{"compound": "Ag2B2S2TeSe", "space_group": "C2", "method": "DFT (PBEsol)", "directionally averaged hole effective mass (harmonic mean) [m₀]": 0.462, "arithmetic mean of the Voigt and Reuss shear moduli [GPa]": 27.94, "E_Hill [GPa]": 75.08, "VRH Poisson's ratio": 0.344, "longitudinal sound speed in the polycrystalline material [km s⁻¹]": 4.457}
{"compound": "C6H10S6", "space_group": "C2", "system": "at 6 GPa", "method": "r²SCAN+D4", "directionally averaged hole effective mass (harmonic mean) [m₀]": 2.968}
{"compound": "CuLaBaS2Se", "space_group": "Cmcm", "method": "vdW-DF2", "directionally averaged hole effective mass (harmonic mean) [m₀]": 0.733}
{"compound": "HfZrO4", "space_group": "P4/nmm", "method": "LAK", "remark": "doubtful", "directionally averaged hole effective mass (harmonic mean) [m₀]": 0.723}
{"compound": "Ga2AlB2P5", "space_group": "R3m", "system": "+2% uniaxial strain along [0001]", "method": "DFT (r2SCAN)", "directionally averaged hole effective mass (harmonic mean) [m₀]": 0.317, "energy relative to the unstrained structure [meV/atom]": 4.999, "applied uniaxial stress (σ > 0 for tension) [GPa]": 4.776}
{"compound": "ordered ZnSiAs1.5Sb0.5", "space_group": "C2", "method": "DFT-LDA", "directionally averaged hole effective mass (harmonic mean) [m₀]": 0.126}
{"compound": "C4H10Te", "space_group": "P1", "method": "r²SCAN+D3(BJ)", "directionally averaged hole effective mass (harmonic mean) [m₀]": 2.812}
{"compound": "TiSiO4", "space_group": "I4_1/a", "system": "+4.5% uniaxial strain along [110]", "method": "DFT (PBEsol)", "remark": "doubtful", "directionally averaged hole effective mass (harmonic mean) [m₀]": 3.020}
{"compound": "chalcopyrite CdSiP2", "system": "-0.8% uniaxial strain along [110]", "method": "WC", "directionally averaged hole effective mass (harmonic mean) [m₀]": 0.272, "measured": "unstrained CdSiP2 (chalcopyrite, I-42d): hole mass = 0.7 m_e"}
{"compound": "Mo3S4Se2", "space_group": "Cm", "system": "+3% biaxial strain in the (001) plane, other dimensions held", "method": "OFR2", "directionally averaged hole effective mass (harmonic mean) [m₀]": 0.855}
{"compound": "CaF2", "space_group": "Fm-3m", "method": "WC", "directionally averaged hole effective mass (harmonic mean) [m₀]": 1.954}
{"compound": "ordered Mg0.4Hg0.6Se0.2S0.2Te0.6", "space_group": "C222_1", "system": "on the lattice of Mg2Cd3SeSTe3", "method": "TASK", "directionally averaged hole effective mass (harmonic mean) [m₀]": 0.352}